First-principles data

Calculations on a (11-20)-oriented surface of Ta2NbCN2 (P3m1, No. 156) (film 7.4 angstroms in thickness) with HSE06 yield a vacuum work function of 4.43 eV.
With HSE12s, we obtain for the (10-11) surface of RuPt (R-3m) (9.3 Å film) a vacuum work function of 5.26 eV.
With r2SCAN, we obtain for a (11-20)-oriented surface of intermetallic Ir2CoAl (P3m1, No. 156) (film 5.4 angstroms in thickness) (remark: doubtful) a vacuum work function of 4.69 eV.
With PBEsol, we obtain for the (010) surface of RuNiCu (Imm2) (7.2 Å film) a vacuum work function of 5.10 eV.
Calculations on a (010)-oriented surface of Ga3AlBAs5 (Cm, No. 8) (film 5.8 angstroms in thickness) with PBEsol yield a vacuum work function of 5.07 eV.
Calculations on a (010)-oriented surface of intermetallic Al2Cu (P2_1/m, No. 11) (film 9.7 angstroms in thickness) with PBEsol yield a vacuum work function of 4.33 eV.
Calculations on a (001)-oriented surface of intermetallic Ir5Rh4 (Immm, No. 71) (film 11.4 angstroms in thickness) with HSE06 yield a vacuum work function of 5.63 eV.
With HSE12s, we obtain for a (11-20)-oriented surface of intermetallic IrCo4Ni3 (P3m1, No. 156) (film 6.3 angstroms in thickness) (remark: doubtful) a vacuum work function of 4.09 eV.
With HSE06, we obtain for a (001)-oriented surface of intermetallic TaNi (P4/nmm, No. 129) (film 5.8 angstroms in thickness) a vacuum work function of 4.49 eV.
With r2SCAN, we obtain for a (100)-oriented surface of ruthenium aluminum phosphide Ru2AlP (Cmcm, No. 63) (film 6.1 angstroms in thickness) a vacuum work function of 4.49 eV.
Calculations on the (100) surface of PtPd4Ni4 (I4/mmm) (8.0 Å film) with r2SCAN yield a vacuum work function of 4.46 eV.
With optB88-vdW, we obtain for a (110)-oriented surface of intermetallic WRu2Ga (P4/mmm, No. 123) (film 4.2 angstroms in thickness) a vacuum work function of 5.05 eV.
With r2SCAN+SOC, we obtain for a (111)-oriented surface of intermetallic RhSn2 (Fm-3m, No. 225) (film 10.9 angstroms in thickness) a vacuum work function of 4.53 eV.
Calculations on a (010)-oriented surface of calcium iridium boride CaIr2B2 (Fddd, No. 70) (film 6.9 angstroms in thickness) with r2SCAN yield a vacuum work function of 4.37 eV.
With HSE12s, we obtain for a (010)-oriented surface of magnesium titanium nitride MgTi5N6 (C2/m, No. 12) (film 8.9 angstroms in thickness) a vacuum work function of 3.13 eV.
With TM, we obtain for a (110) slab of niobium vanadium carbide Nb4VC5 (approximately 9 Å thick, {321} in cubic notation) a vacuum work function of 3.59 eV.
With PBEsol, we obtain for the (110) surface of TiAu2Zn2 (Cmcm) (8.2 Å film) a vacuum work function of 4.36 eV.
With GAM, we obtain for the (100) surface of Pd7Au5 (C2/m) (19.2 Å film) a vacuum work function of 4.99 eV.
With SOGGA, we obtain for a (110)-oriented surface of quaternary Heusler TiFeCoSn (film 6.3 angstroms in thickness) (remark: doubtful) a vacuum work function of 4.58 eV.
With PBEsol, we obtain for a (110)-oriented surface of intermetallic NbWMo (C2/m, No. 12) (film 7.8 angstroms in thickness) a vacuum work function of 4.08 eV.
Calculations on a (110) slab of scandium gallium oxide Sc3GaO (slab thickness of about 13 Å, indexed in the ordered cell, Sc atoms nearest the surface replaced with Y) with PBEsol yield a vacuum work function of 2.82 eV.
With SCAN+rVV10, we obtain for a (100)-oriented surface of Ti6CN3 (P2_1/m, No. 11) (film 8.0 angstroms in thickness) a vacuum work function of 3.38 eV.
With optB88-vdW, we obtain for a (010)-oriented surface of intermetallic SrRhBi (P2_1/m, No. 11) (film 4.5 angstroms in thickness) a vacuum work function of 2.82 eV.
Calculations on an atomically thin sheet of NbAsSe5 (P2_1/m, No. 11) (2-layer stack) with r2SCAN+D3(BJ) yield a vacuum work function of 4.79 eV.
Calculations on a (001)-oriented surface of tantalum niobium carbide TaNbC2 (I4_1/amd, No. 141) (film 11.1 angstroms in thickness) with PBEsol yield a vacuum work function of 3.76 eV.
Calculations on a (001)-oriented surface of intermetallic TaNb2W8 (C2/m, No. 12) (film 13.7 angstroms in thickness) with N12 yield a vacuum work function of 3.56 eV.
With PBEsol, we obtain for a (100) slab of zirconium iridium silicide ZrIrSi (ca. 13 Å thick, outermost silicon exchanged for lead) a vacuum work function of 4.21 eV.
With r2SCAN, we obtain for a (10-10)-oriented surface of intermetallic In5Sn (R32, No. 155) (film 4.9 angstroms in thickness) a vacuum work function of 4.20 eV.
Calculations on a (001) slab of intermetallic Au6Ag5In (~12 Å slab cut parallel to {110} of the tetragonal parent structure, with Hg occupying the outermost Au sites) with WC (remark: doubtful) yield a vacuum work function of 3.94 eV.
Calculations on a (11-20) film of IrCo2Ni (about 8 Å thick) with TM yield a vacuum work function of 4.67 eV.
Calculations on a (110) slab of intermetallic Ti2MoAl (thickness ≈ 14 Å) with PBEsol yield a vacuum work function of 4.61 eV.
Calculations on a (100)-oriented surface of intermetallic SrPtAgGa2 (P4/nmm, No. 129) (film 4.4 angstroms in thickness) with r2SCAN-L yield a vacuum work function of 3.22 eV.